Simulation summary

gas-phase reaction CoBr3 → CoBr2 + Br
functional: PBE0-D3(BJ)
bond dissociation enthalpy (BDE) at 298 K: 138.7 kJ/mol
reaction entropy ΔSr (298 K, 1 bar): 113 J/(mol K)

gas-phase reaction BHBr2 → BHBr + Br
functional: ωB97M(2)//PBE0-D3(BJ)
remark: not checked against measurements
bond dissociation enthalpy (BDE) at 298 K: 432.1 kJ/mol